Simulation summary

## zinc-blende InP, +2% uniaxial strain along [111]
Vashishta (force field) results
lowest optical phonon at the zone centre (negative if imaginary): 308.8 cm⁻¹

## monoclinic Ca<sub>3</sub>CdCu<sub>2</sub>O<sub>6</sub> [#10]
SevenNet-0 (machine-learned potential) results
lowest optical phonon at the zone centre (negative if imaginary): -102.3 cm⁻¹

## SiGe [I-4m2]
DFT (r2SCAN) results
lowest optical phonon at the zone centre (negative if imaginary): 90.94 cm⁻¹

## tetragonal PbCuPF [#123]
PET-MAD-S 1.6 (machine-learned potential) results
lowest optical phonon at the zone centre (negative if imaginary): -81.47 cm⁻¹

## Ge3C [P3m1]
DFT (PBEsol) results
lowest optical phonon at the zone centre (negative if imaginary): 64.16 cm⁻¹

## Fe3CoPt4Ni4 [Pmm2]
PET-OMat-S (machine-learned potential) results
lowest optical phonon at the zone centre (negative if imaginary): 70.13 cm⁻¹

## wurtzite GeC, at 3 GPa
DFT (PBEsol) results
lowest optical phonon at the zone centre (negative if imaginary): 150.1 cm⁻¹
mean electronic relative permittivity: 7.861
long-wavelength refractive index (mean over directions): 2.804
birefringence (extraordinary less ordinary index): 0.060

## MoGa2 [P63/mmc]
PET-MAD-S 1.6 (machine-learned potential) results
lowest optical phonon at the zone centre (negative if imaginary): -95.01 cm⁻¹

## HfZrTi2Si4 [Pm]
SevenNet-l3i5 (machine-learned potential) results
lowest optical phonon at the zone centre (negative if imaginary): 122.2 cm⁻¹

## trigonal In<sub>2</sub>Ga<sub>3</sub>AlSb<sub>6</sub> [#156]
DFT (r2SCAN) results
lowest optical phonon at the zone centre (negative if imaginary): 26.63 cm⁻¹

## Pd3Al [Pm-3m], on the lattice of Ni3Al
vdW-DF results
lowest optical phonon at the zone centre (negative if imaginary): 194.5 cm⁻¹

## cubic HgAg<sub>3</sub> [#221]
CHGNet 0.3.0 (machine-learned potential) results
lowest optical phonon at the zone centre (negative if imaginary): 37.48 cm⁻¹